DFT results

Calculations on K2BaTa2O7 [I4/mmm] (temperature: 300, mass of: K, mass: 137.3) with Boltzmann equation in PET-MAD, on a structure that the potential relaxed and DFT didn't, with K's mass set to 137.3 yield a proportion of lattice thermal conductivity due to intermode tunnelling at 300 K (Boltzmann transport, ML interatomic potential, modified mass for one element) of 7.93 %, a proportion of heat-carrying phonon scattering due to 4-phonon interactions at 300 K (Peierls-Boltzmann equation, machine-learning force field, one element assigned a different mass) of 7.9 %, a phonon MFP at 50% κL accumulation at 300 K from the MLIP-based BTE with the atomic mass of one element modified of 6.1 nm, an a-axis lattice thermal conductivity at 300 K (BTE, machine-learned potential, atomic mass of one element modified) of 5.59 W m-1 K-1, a MLIP-based phonon thermal conductivity in the b direction at 300 K from Boltzmann transport theory with one element's mass artificially altered of 5.59 W m-1 K-1 and a phonon thermal conductivity in the c direction at 300 K from the Boltzmann transport equation using a machine-learned interatomic potential, with one element's mass altered of 1.14 W m-1 K-1.

Calculations on ZnWO4 [P2/c] (temperature: 300, mass of: W, mass: 92.9) with Boltzmann equation in PET-MAD, on a structure that the potential relaxed and DFT didn't, with W's mass set to 92.9 yield a proportion of lattice thermal conductivity due to intermode tunnelling at 300 K (Boltzmann transport, ML interatomic potential, modified mass for one element) of 12.37 %, a proportion of heat-carrying phonon scattering due to 4-phonon interactions at 300 K (Peierls-Boltzmann equation, machine-learning force field, one element assigned a different mass) of 8.2 %, a phonon MFP at 50% κL accumulation at 300 K from the MLIP-based BTE with the atomic mass of one element modified of 7.6 nm, an a-axis lattice thermal conductivity at 300 K (BTE, machine-learned potential, atomic mass of one element modified) of 3.46 W m-1 K-1, a MLIP-based phonon thermal conductivity in the b direction at 300 K from Boltzmann transport theory with one element's mass artificially altered of 2.19 W m-1 K-1 and a phonon thermal conductivity in the c direction at 300 K from the Boltzmann transport equation using a machine-learned interatomic potential, with one element's mass altered of 5.69 W m-1 K-1.

Calculations on FeCrWO6 [P4_2nm] (temperature: 300, mass of: W, mass: 127.6) with Boltzmann equation in PET-OMat, on a structure that the potential relaxed and DFT didn't, with W's mass set to 127.6 yield a proportion of lattice thermal conductivity due to intermode tunnelling at 300 K (Boltzmann transport, ML interatomic potential, modified mass for one element) of 2.66 %, a proportion of heat-carrying phonon scattering due to 4-phonon interactions at 300 K (Peierls-Boltzmann equation, machine-learning force field, one element assigned a different mass) of 2.5 %, a phonon MFP at 50% κL accumulation at 300 K from the MLIP-based BTE with the atomic mass of one element modified of 61.5 nm, an a-axis lattice thermal conductivity at 300 K (BTE, machine-learned potential, atomic mass of one element modified) of 13.89 W m-1 K-1, a MLIP-based phonon thermal conductivity in the b direction at 300 K from Boltzmann transport theory with one element's mass artificially altered of 13.89 W m-1 K-1 and a phonon thermal conductivity in the c direction at 300 K from the Boltzmann transport equation using a machine-learned interatomic potential, with one element's mass altered of 15.21 W m-1 K-1.

With Boltzmann equation in PET-OMat, on a structure that the potential relaxed and DFT didn't, with Mg's mass set to 58.7, we obtain for Mg2GeO4 [Fd-3m] (temperature: 300, mass of: Mg, mass: 58.7) a proportion of lattice thermal conductivity due to intermode tunnelling at 300 K (Boltzmann transport, ML interatomic potential, modified mass for one element) of 2.00 %, a proportion of heat-carrying phonon scattering due to 4-phonon interactions at 300 K (Peierls-Boltzmann equation, machine-learning force field, one element assigned a different mass) of 3.0 %, a phonon MFP at 50% κL accumulation at 300 K from the MLIP-based BTE with the atomic mass of one element modified of 105.0 nm, an a-axis lattice thermal conductivity at 300 K (BTE, machine-learned potential, atomic mass of one element modified) of 24.51 W m-1 K-1, a MLIP-based phonon thermal conductivity in the b direction at 300 K from Boltzmann transport theory with one element's mass artificially altered of 24.51 W m-1 K-1 and a phonon thermal conductivity in the c direction at 300 K from the Boltzmann transport equation using a machine-learned interatomic potential, with one element's mass altered of 24.51 W m-1 K-1.

With Boltzmann equation in PET-MAD, on a structure that the potential relaxed and DFT didn't, with Be's mass set to 65.4, we obtain for ZnBeO2 [I-42d] (temperature: 300, mass of: Be, mass: 65.4) a proportion of lattice thermal conductivity due to intermode tunnelling at 300 K (Boltzmann transport, ML interatomic potential, modified mass for one element) of 1.54 %, a proportion of heat-carrying phonon scattering due to 4-phonon interactions at 300 K (Peierls-Boltzmann equation, machine-learning force field, one element assigned a different mass) of 4.8 %, a phonon MFP at 50% κL accumulation at 300 K from the MLIP-based BTE with the atomic mass of one element modified of 99.1 nm, an a-axis lattice thermal conductivity at 300 K (BTE, machine-learned potential, atomic mass of one element modified) of 27.83 W m-1 K-1, a MLIP-based phonon thermal conductivity in the b direction at 300 K from Boltzmann transport theory with one element's mass artificially altered of 27.83 W m-1 K-1 and a phonon thermal conductivity in the c direction at 300 K from the Boltzmann transport equation using a machine-learned interatomic potential, with one element's mass altered of 22.40 W m-1 K-1.

With Boltzmann equation in PET-OMat, on a structure that the potential relaxed and DFT didn't, with Sn's mass set to 75.4, we obtain for SnO2 [Pbcn] (temperature: 300, mass of: Sn, mass: 75.4) a proportion of lattice thermal conductivity due to intermode tunnelling at 300 K (Boltzmann transport, ML interatomic potential, modified mass for one element) of 1.34 %, a proportion of heat-carrying phonon scattering due to 4-phonon interactions at 300 K (Peierls-Boltzmann equation, machine-learning force field, one element assigned a different mass) of 2.8 %, a phonon MFP at 50% κL accumulation at 300 K from the MLIP-based BTE with the atomic mass of one element modified of 72.4 nm, an a-axis lattice thermal conductivity at 300 K (BTE, machine-learned potential, atomic mass of one element modified) of 23.85 W m-1 K-1, a MLIP-based phonon thermal conductivity in the b direction at 300 K from Boltzmann transport theory with one element's mass artificially altered of 21.71 W m-1 K-1 and a phonon thermal conductivity in the c direction at 300 K from the Boltzmann transport equation using a machine-learned interatomic potential, with one element's mass altered of 25.44 W m-1 K-1.

With Boltzmann equation in PET-MAD, on a structure that the potential relaxed and DFT didn't, with Sc's mass set to 96, we obtain for ScAlO3 [P2_1/m] (temperature: 300, mass of: Sc, mass: 96.0) a proportion of lattice thermal conductivity due to intermode tunnelling at 300 K (Boltzmann transport, ML interatomic potential, modified mass for one element) of 1.40 %, a proportion of heat-carrying phonon scattering due to 4-phonon interactions at 300 K (Peierls-Boltzmann equation, machine-learning force field, one element assigned a different mass) of 2.4 %, a phonon MFP at 50% κL accumulation at 300 K from the MLIP-based BTE with the atomic mass of one element modified of 112.3 nm, an a-axis lattice thermal conductivity at 300 K (BTE, machine-learned potential, atomic mass of one element modified) of 16.36 W m-1 K-1, a MLIP-based phonon thermal conductivity in the b direction at 300 K from Boltzmann transport theory with one element's mass artificially altered of 31.18 W m-1 K-1 and a phonon thermal conductivity in the c direction at 300 K from the Boltzmann transport equation using a machine-learned interatomic potential, with one element's mass altered of 17.46 W m-1 K-1.

With Boltzmann equation in PET-OMat, on a structure that the potential relaxed and DFT didn't, with Al's mass set to 69.7, we obtain for TbAl3B4O12 [R32] (temperature: 300, mass of: Al, mass: 69.7) a proportion of lattice thermal conductivity due to intermode tunnelling at 300 K (Boltzmann transport, ML interatomic potential, modified mass for one element) of 6.06 %, a proportion of heat-carrying phonon scattering due to 4-phonon interactions at 300 K (Peierls-Boltzmann equation, machine-learning force field, one element assigned a different mass) of 4.9 %, a phonon MFP at 50% κL accumulation at 300 K from the MLIP-based BTE with the atomic mass of one element modified of 19.1 nm, an a-axis lattice thermal conductivity at 300 K (BTE, machine-learned potential, atomic mass of one element modified) of 7.02 W m-1 K-1, a MLIP-based phonon thermal conductivity in the b direction at 300 K from Boltzmann transport theory with one element's mass artificially altered of 7.02 W m-1 K-1 and a phonon thermal conductivity in the c direction at 300 K from the Boltzmann transport equation using a machine-learned interatomic potential, with one element's mass altered of 8.43 W m-1 K-1.